Computed values

Pb3CdSeTe3 (Cm) was studied in GFN1-xTB (tight binding), where its V/N equals 28.7 Å^3/atom.
Within CHGNet 0.3.0+D3(BJ) (machine-learned potential), C16H20S2 (P-1, #2) (P = 2 GPa) is found to have a V/N of 7.6 Å^3/atom.
Within PBEsol, GaO12V3Y4 (P-1, #2) is found to have a density of states N(E) averaged over approximately EF ± 0.4 eV of 0.390 states/eV per atom, a spin polarization ratio near the Fermi energy of 99.27 % and a highest spin magnetic moment among all atomic sites of 1.775 Bohr magnetons.
Within PBEsol, Al3Hf3Pd2 (P-62m, #189) is found to have a density of states N(E) averaged over approximately EF ± 0.2 eV of 0.552 states/eV per atom.
Within LDA+U, CdGa2S2Se2 (P1, #1) is found to have a theoretical direct gap Eg,dir of 1.521 eV.
As measured, Cr1.2Pt2.8 (alloy, Cu3Au type, Pm-3m) has an ordered moment of 2.56 μB (for Cr, 300 K, assuming equal Cr moment on both sites, neutron diffraction plus magnetization). Within PBEsol, Cr3Pt7 (C2/m) is found to have a density of states N(E) averaged over approximately EF ± 0.2 eV of 1.128 states/eV per atom, a spin polarization ratio near the Fermi energy of 60.78 % and a highest spin magnetic moment among all atomic sites of 2.691 Bohr magnetons.
Ag2TeI6 (R-3) was studied in PET-MAD-S 1.6+D3(BJ) (machine-learned potential), where its heat of formation equals -0.46 eV atom⁻¹.
Hg5STe5Zn (P3m1, #156) was studied in PBEsol+U, where its V/N equals 31.8 Å^3/atom.
CuGaSTe (R3m, #160) was studied in rev-vdW-DF2 (remark: without LO-TO splitting), where its maximum zone-center phonon frequency (no LO-TO splitting) equals 249 cm-1.
Within MS0, ScBi2SeS3Cl (Cm) (-0.75% biaxial strain in the (001) plane) (remark: doubtful: a label or description may not fit the structure that was computed) is found to have a theoretical direct gap Eg,dir of 2.428 eV.
Within PBEsol, Mo6NbTi (P4/mmm, #123) (applied [110]–[001] shear of +3%) is found to have a theoretical band-gap energy of 0.00 eV.
Co3Cu4Fe3 (P3m1, #156) (keeping the Fe3Co3Pd4 lattice) was studied in r2SCAN+rVV10, where its total magnetic moment per atom equals 1.45 μB per atom.
Co3O4Sr (Cmmm, #65) was studied in PBEsol+U, where its total magnetic moment per atom equals 1.12 μB per atom.
Within r2SCAN, AuSi2 (Pbca, #61) is found to have a lattice constant a of 6.187 Å, a unit-cell edge length b of 6.230 Å, a c-axis length of 10.87 Å, a ρ of 8.025 g cm⁻³, an average nearest-neighbor distance of 2.391 Å and a shortest interatomic distance involving Au of 2.475 Å.
Ag3O2 (R-3m) was studied in MACE-MPA-0 (machine-learned potential) (remark: without LO-TO splitting), where its maximum zone-center phonon frequency (no LO-TO splitting) equals 466 cm-1.
PSnTe2Y4 (Imma, #74) (C2/m-type order, 62% pairs of dissimilar atoms) was studied in LDA, where its density of states N(E) averaged over approximately EF ± 0.4 eV equals 0.296 states/eV per atom.